Within RPBE, S_Sc at the Al₃Sc(111)/α-quartz SiO₂(0001) coincidence interface with O-terminated SiO₂ (A = 0.87 nm² per solute, coincidence lattice of 3:4 surface meshes, azimuthal rotation 30°, SiO₂ strained by 1.7% and 1.7%) (remark: not checked against measurements; an idealized interface, with no sites tried inside the SiO2; the partner has distorted; a lower structure may exist; the solute relaxes over 1 Å off that site) is found to have a segregation energy from a substitutional site in bulk Al3Sc (negative if bound) (most stable site) of -2.96 eV.

Within ωB97X-D3(BJ), the transition state of the gas-phase abstraction Ir(EtCp)(chd) + OH → Ir(cyclo[CH2CHCHCHCHCH])(EtCp) + H2O (doublet path; chd: 1,3-cyclohexadiene) is found to have a C-H distance (breaking bond) of 1.41 Å, a C-H Mayer bond order (breaking bond) of 0.49, a O-H distance (forming bond) of 1.20 Å and a O-H Mayer bond order (forming bond) of 0.48.

H_N in free-standing monolayer h-BN was studied in HSE06 (remark: such sites, shapes and spins missed their lab check), where its net spin moment (charge 0) equals 0.0 μB, its distance from the H atom to its nearest neighbour, B (charge 0) equals 1.20 Å, its Bader charge of the H atom (charge 0) equals -0.66 e, its net spin moment (charge -1) equals 1 μB, its distance from the H atom to its nearest neighbour, B (charge -1) equals 1.20 Å and its Bader charge of the H atom (charge -1) equals -0.67 e.

the unimolecular gas-phase decomposition of Mn(CO)₃ to Mn(CO)₂ + CO was studied in r2SCAN-D4//ωB97X-D3(BJ) (remark: not checked against measurements), where its bond dissociation energy at 0 K equals 1.12 eV.

Within PBEsol, dinickel silicide (Ni₂Si) in Pnma, no. 62 (remark: not checked against measurements) is found to have a ballistic conductance per area (across the (001) plane) of 0.613 ×10¹⁵ S/m², a ballistic conductance per area (across the (100) plane) of 0.686 ×10¹⁵ S/m², a ballistic conductance per area (across the (010) plane) of 0.663 ×10¹⁵ S/m², a ballistic conductance per area (across the (110) plane) of 0.685 ×10¹⁵ S/m², a ballistic conductance per area (across the (101) plane) of 0.679 ×10¹⁵ S/m² and a ballistic conductance per area (across the (011) plane) of 0.654 ×10¹⁵ S/m².

Within r2SCAN, Al on Hf's site next to N on O's site in monoclinic HfO2 in P21/c (charge +3, at a 3-fold site of O, C1 symmetry, local vibrational mode: the highest of 2, mainly a stretch of O-N) (remark: its lab check passed, but had no case like this) is found to have a harmonic wavenumber of 1252 cm-1, a harmonic wavenumber (¹⁵N in place of ¹⁴N at the defect's N) of 1228 cm-1 and a harmonic wavenumber (¹⁸O in place of ¹⁶O at an O 1.30 Å from the defect's N) of 1226 cm-1.

Within r2SCAN ΔSCF on r2SCAN+rVV10 geometries, a C atom (in C8H10O2Ru; bonded to 3 C and Ru; one of 2 alike) of the adsorbed product of the step Ru(dmbd)(CO)3 → Ru(dmbd)(CO)2* + CO* (dmbd = 2,3-dimethylbutadiene) on Ru(0001)-p(2×2)-O (θ = 1/4, hcp sites) (adsorbed at an areal density of 0.99/nm²) (remark: its lab check passed, but had no case like this; the product may have lower forms) is found to have a core-level C 1s binding energy (from the Fermi level, calibrated to one measured line) of 284.46 eV.

Within r2SCAN, Cu_{Si} in sinoite (disilicon dinitride oxide) (most favourable atomic arrangement for each defect charge) (remark: not checked against measurements) is found to have a transition level above valence band (-1/-2) of 2.42 eV, a pressure coefficient of the transition level's height above the valence band (-1/-2) of 35 meV/GPa and a pressure coefficient of the transition level's depth below the conduction band (-1/-2) of 31 meV/GPa.

Within r2SCAN, vacancy-mediated migration of Cu in hafnium diboride (HfB₂) in P6/mmm, no. 191 (Hf-site substitutional–vacancy pair, vacancy also on the Hf site) (remark: not checked against measurements; an upper bound; activation energies built on it missed their lab check) is found to have a migration barrier (within the (001) plane) of 4.51 eV, a upper bound on the migration barrier (in all three dimensions) of 8.70 eV and a top of the highest hop in which the guest moves (above the lowest guest-vacancy pair) of 0.13 eV.

An O atom (bonded to 1 In and 3 Zn; 2.58 Å from the defect) at an O vacancy holding one H (charge -1; as H on metal; the missing O was bonded to 1 In and 2 Zn; nearest metals Zn at 1.6 Å, Zn at 1.9 Å, In at 2.0 Å, Zn at 3.0 Å and Zn at 3.1 Å) in amorphous In-Ga-Zn oxide (In:Ga:Zn = 1:1:2) was studied in r2SCAN (remark: not checked against measurements; a learned potential made the glass; it may ionize in a larger cell; metals trap two of the electrons, and in HSE06 such forms are almost never as stable as charge +1; without the cell's charged background, about 0.2 eV higher per unit of positive charge; with the core hole its sign may differ), where its initial-state O 1s binding-energy shift (relative to its element's mean in the defect-free film) equals -0.41 eV and its initial-state O 1s binding-energy shift (relative to the same atom without the defect) equals 0.02 eV.

Within r2SCAN+rVV10, the band of the N-H stretch of weakly hydrogen-bonded NH bonded to two Si (9 modes per cell) on β-Si3N4(0001) with 6.0 Cl and 6.0 NH per nm² (1.5 nm² surface cell) (remark: not checked against measurements) is found to have an infrared intensity (per cell, field normal to the surface) of 95 km/mol.

polar orthorhombic ZrO₂ with Ti substituting for 6.25% of the cations (one Zr₃₀Ti₂O₆₄ quasi-random supercell as a single-domain (111) film, equibiaxial strain of -2%, Voigt axes set with 1 on the long axis and 3 on the polarization vector counted from the fluorite structure) was studied in PBEsol (remark: not checked against measurements), where its elastic constant C44 equals 82 GPa, its elastic constant C55 equals 91 GPa and its elastic constant C66 equals 128 GPa.

a free pair of neutral molybdenum and iodine atoms (lowest-energy state found, with respect to the isolated atoms) was studied in scalar-relativistic r2SCAN (remark: not checked against measurements), where its interaction energy (0.8 Å apart) equals 636.1 eV, its interaction energy (0.9 Å apart) equals 404.9 eV, its interaction energy (1 Å apart) equals 266.9 eV, its interaction energy (1.1 Å apart) equals 178.7 eV, its interaction energy (1.2 Å apart) equals 120.6 eV and its interaction energy (1.3 Å apart) equals 81.93 eV.

Within CCSD(T)//ωB97X-D3(BJ), the unimolecular gas-phase decomposition of IrCl(CO) to IrCl + CO (remark: not checked against measurements) is found to have a bond dissociation energy at 0 K of 2.54 eV.

Within HSE06-D3//r2SCAN+rVV10, acetylacetone (enol) adsorbed on amorphous Al2O3 with 7.2 OH per nm² (coverage 0.90 per nm², intact) (remark: not checked against measurements; one small patch, and a learned potential made the glass; the surface is metastable, as it has a lower form) is found to have an adsorption energy (negative if bound) of -1.40 eV.

The Al_{La}–Oᵢ complex in A-lanthana (most favourable atomic arrangement for each defect charge) was studied in r2SCAN (remark: the supercell may bias an open shell's anisotropy; not checked against measurements), where its slope of the formation energy with tensile biaxial strain in the (001) plane (charge +1, Fermi level at the valence band top) equals 222 meV/%, its slope of the formation energy with tensile strain under uniaxial stress along [100] (charge +1, Fermi level at the valence band top, minimum over orientations) equals -30 meV/% and its slope of the formation energy with tensile strain under uniaxial stress along [100] (charge +1, Fermi level at the valence band top, maximum over orientations) equals 86 meV/%.

Within r2SCAN+rVV10 on rev-vdW-DF2 geometries, an ordered monolayer of the amine C6H7N (R-NH2 → RNH2*, R = phenyl) on bare Cu2O(111) (remark: this kind of calculation missed its lab check; a non-stoichiometric surface may be more stable; at one density or more, not every molecule is bonded to the surface; at one density or more, includes a rearrangement of the surface) is found to have a packing density with the lowest energy per molecule (out of 3.23 and 4.84) of 3.23 molecules/nm².

Within transition-state theory on HSE06-D3(BJ)//r2SCAN+rVV10, bis(tert-butylimido)bis(dimethylamido)molybdenum adsorbed on a full inhibitor layer of butylphosphonic acid (bound by BuPO3H2 + OH* → PC4H10O3* + H2O; 3.4 per nm²) on amorphous SiO₂ with 4.1 OH/nm² (1.45 nm² slab cell, gas phase at 10 Pa) (remark: not checked against measurements; one patch of a glass that a learned potential made; the slab has a lower form; with estimated vibrations) is found to have a log10 of the equilibrium fractional coverage by the intact molecule, ignoring reactions (250 °C) of -7.2.

Gd-substituted polar orthorhombic Hf₀.₅Zr₀.₅O₂ with Gd on 6.25% of cation sites and 1.56% of the O sites vacant to compensate it (fully relaxed, one Hf₁₅Zr₁₅Gd₂O₆₃ SQS, lowest unconstrained polarization switching pathway found for 32 f.u.) was studied in r2SCAN (remark: not checked against measurements), where its switching barrier equals 41.5 meV per formula unit.

Within r2SCAN+rVV10, ZnMe2 adsorbed on Si(100)-(2×1), with one OH and one H on each dimer, and every OH on the same side of the row (not dissociated, surface concentration 0.85E14 cm-2) is found to have a deformation energy of the surface of 0.12 eV, a deformation energy of the adsorbate of 0.05 eV, an interaction energy of the deformed adsorbate and surface of -0.73 eV and a nonlocal dispersion term of the adsorption energy of -0.27 eV.

Within r2SCAN, an O atom (bonded to 3 In and 1 Ga; to 2 In and 1 Ga without the defect; 2.78 Å from the defect) at interstitial H (charge -1; as H on metal; nearest metals Zn at 1.8 Å, In at 2.0 Å, Ga at 2.8 Å, Ga at 3.1 Å and In at 3.2 Å) in am-InGaZnO₄ (remark: such values missed their lab check; a learned potential made the glass; usually not the lowest form at this charge) is found to have a quadrupole coupling C_Q of ¹⁷O of -3.96 MHz and a field-gradient asymmetry η of 0.42.

A free-standing 1.07 nm thick (001) film of TiSi2 in Fddd (with a the shortest axis and c the longest, 5 atomic layers, 300 K, current along [1-10]) was studied in PBEsol on rescaled r2SCAN geometries (remark: not checked against measurements; functionals differ widely on its moments), where its ballistic conductance per width (Fermi level shifted by -0.2 eV) equals 4.36 G₀/nm, its ballistic conductance per width (Fermi level shifted by -0.1 eV) equals 4.47 G₀/nm, its ballistic conductance per width (Fermi level shifted by +0.1 eV) equals 6.66 G₀/nm and its ballistic conductance per width (Fermi level shifted by +0.2 eV) equals 7.45 G₀/nm.

Within PBEsol (partly with r2SCAN force constants) + T-matrix and Boltzmann transport, Ru_{Ga} in gallium arsenide (GaAs) (q = +1, defect density 1×10²⁰ cm⁻³, without phonon-carrier scattering) (remark: the same calculation in r2SCAN missed its lab check on dopants that give free carriers; the defect's scattering is probably a little low; from a small supercell, whose images affect the defect strongly) is found to have a mean phonon-defect scattering rate (0.5 THz) of 0.013 ns⁻¹, a mean phonon-defect scattering rate (1 THz) of 0.23 ns⁻¹, a mean phonon-defect scattering rate (1.5 THz) of 2.8 ns⁻¹, a mean phonon-defect scattering rate (2 THz) of 15 ns⁻¹, a mean phonon-defect scattering rate (3 THz) of 36 ns⁻¹ and a mean phonon-defect scattering rate (4 THz) of 14 ns⁻¹.

Within ωB97X-D3(BJ), the gas-phase protolysis Pt(acac)2 + N2H4 → Pt(NH2NH)(acac) + Hacac (Hacac: acetylacetone (enol), acac: acetylacetonate) is found to have a reaction entropy at 298 K and 1 bar of 39.1 J/(mol K) and a zero-point contribution to the reaction enthalpy of 0.2 kJ/mol.